According to r2SCAN, YMgAl4 (space group Immm) has an ε2^inter(0.5 eV) of 31, an ε2^inter(0.75 eV) of 42, an ε2^inter(1 eV) of 40, an ε2^inter(1.25 eV) of 41, an ε2^inter(1.5 eV) of 34 and an ε2^inter(2 eV) of 36. According to r2SCAN, MoRhIr6 (space group P-6m2) has an ε2^inter(3 eV) of 28 and an ε2^inter(5 eV) of 11. According to r2SCAN+rVV10, La4SbTe7 (space group P-4m2) has an ε2^inter(0.5 eV) of 11, an ε2^inter(0.75 eV) of 3.5, an ε2^inter(1 eV) of 2.4, an ε2^inter(1.25 eV) of 1.6, an ε2^inter(1.5 eV) of 1.7 and an ε2^inter(2 eV) of 3.7. At the r2SCAN level, VSn2 (space group Fddd) shows an ε2^inter(0.5 eV) of 62, an ε2^inter(0.75 eV) of 40, an ε2^inter(1 eV) of 32, an ε2^inter(1.25 eV) of 29, an ε2^inter(1.5 eV) of 29 and an ε2^inter(2 eV) of 26. At the r2SCAN level, HfTiSbP (space group P63mc) shows an ε2^inter(3 eV) of 19 and an ε2^inter(5 eV) of 9.1. According to r2SCAN+rVV10, CaLaTe2 (space group P4/mmm) has an ε2^inter(0.5 eV) of 0.69, an ε2^inter(0.75 eV) of 0.29, an ε2^inter(1 eV) of 0.30, an ε2^inter(1.25 eV) of 1.2, an ε2^inter(1.5 eV) of 2.2 and an ε2^inter(2 eV) of 1.5. According to r2SCAN, CuNi5Te8 (space group F-43m) has an ε2^inter(3 eV) of 8.1 and an ε2^inter(5 eV) of 7.3. According to r2SCAN, CaZn9In2 (space group R-3m) has an ε2^inter(0.5 eV) of 154, an ε2^inter(0.75 eV) of 94, an ε2^inter(1 eV) of 78, an ε2^inter(1.25 eV) of 56, an ε2^inter(1.5 eV) of 47 and an ε2^inter(2 eV) of 34. At the r2SCAN level, Y4GaSiN (space group Cmcm) shows an ε2^inter(3 eV) of 8.8 and an ε2^inter(5 eV) of 7.0. According to r2SCAN, Ti10RhSb5 (space group I422) has an ε2^inter(3 eV) of 14 and an ε2^inter(5 eV) of 9.4. According to r2SCAN, NbAu8 (space group I4/mmm) has an ε2^inter(0.5 eV) of 115, an ε2^inter(0.75 eV) of 61, an ε2^inter(1 eV) of 34, an ε2^inter(1.25 eV) of 32, an ε2^inter(1.5 eV) of 23 and an ε2^inter(2 eV) of 15. At the r2SCAN level, Ag2AsS2 (space group C2/m) shows an ε2^inter(0.5 eV) of 3.2, an ε2^inter(0.75 eV) of 1.9, an ε2^inter(1 eV) of 2.3, an ε2^inter(1.25 eV) of 5.0, an ε2^inter(1.5 eV) of 5.1 and an ε2^inter(2 eV) of 3.3. At the r2SCAN level, ScNiPdAu (space group I-4m2) shows an ε2^inter(0.5 eV) of 8.8, an ε2^inter(0.75 eV) of 21, an ε2^inter(1 eV) of 27, an ε2^inter(1.25 eV) of 27, an ε2^inter(1.5 eV) of 31 and an ε2^inter(2 eV) of 23. According to r2SCAN+U, PrMn7O12 (space group C2/m) has an ε2^inter(3 eV) of 1.6 and an ε2^inter(5 eV) of 4.9. According to r2SCAN, Ca3Zn8Al (space group R3m) has an ε2^inter(3 eV) of 5.6 and an ε2^inter(5 eV) of 3.7. According to r2SCAN, YMg3Ni8 (space group R3m) has an ε2^inter(0.5 eV) of 105, an ε2^inter(0.75 eV) of 52, an ε2^inter(1 eV) of 38, an ε2^inter(1.25 eV) of 32, an ε2^inter(1.5 eV) of 25 and an ε2^inter(2 eV) of 17.